A (011)-oriented surface of Y<sub>2</sub>Si<sub>4</sub>CN<sub>6</sub> (space group P2<sub>1</sub>/c) (outermost layer Y (out of YN), subsurface N (out of YN) and SiC, from the bulk band edges) was studied in r²SCAN, where its ionization energy equals 4.39 eV. The (010) surface of Rb2Li2GeO4 (space group P-1) (ending in Li over Rb, O and O, from the bulk band edges) was studied in HSE, where its ionization energy equals 3.80 eV. Within HSE, the (40-1) surface of SrAs2O4 (space group C2) (ending in As over O, O, O, As, Sr, O and As, from the bulk band edges) is found to have an ionization energy of 6.72 eV. The (100) surface of YMnAlO5 (space group Pbam) (ending in 2 O over Y, from the bulk band edges) was studied in HSE, where its ionization energy equals 7.02 eV. The (111) surface plane of cubic Sr₂CoTaO₆ (space group Fm3̄m, no. 225) (top layer a half layer of Co, then SrO₃, from the bulk band edges) was studied in r2SCAN+U, where its ionization energy equals 5.18 eV. Within r²SCAN, a (110)-oriented surface of chalcopyrite MgGeAs<sub>2</sub> (outermost layer As, subsurface MgGe, from the bulk band edges) is found to have an ionization energy of 5.21 eV. A (110)-oriented surface of melilite-type Ba<sub>2</sub>ZnGe<sub>2</sub>OS<sub>6</sub> (outermost layer a half layer of Zn, subsurface 2 S, from the bulk band edges) was studied in HSE, where its ionization energy equals 6.43 eV. A (20-1)-oriented surface of β-Ga<sub>2</sub>O<sub>3</sub> (outermost layer Ga, subsurface O, from the bulk band edges) was studied in r²SCAN, where its ionization energy equals 8.31 eV. Within r²SCAN, a (10-10)-oriented surface of Ce<sub>3</sub>BeCrS<sub>7</sub> (space group P6<sub>3</sub>) (outermost layer a half layer of Cr, subsurface S, S and CeS, from the bulk band edges) is found to have an ionization energy of 4.14 eV. Within r2SCAN+rVV10, a (0001)-oriented surface of ordered W<sub>0.75</sub>Mo<sub>0.25</sub>S<sub>2</sub> (space group P-6m2) (outermost layer S, subsurface W, S, S, W, S, S and W, from the bulk band edges) is found to have an ionization energy of 5.31 eV. Within HSE, the (100) surface of C8H12CoN2O4S (space group Pmc21) (ending in O over CoSO2, from the bulk band edges) is found to have an ionization energy of 8.35 eV. Within r2SCAN+rVV10, a (110)-oriented surface of Ba<sub>3</sub>P<sub>4</sub> (space group Fdd2) (outermost layer P, subsurface Ba, from the bulk band edges) is found to have an ionization energy of 3.19 eV.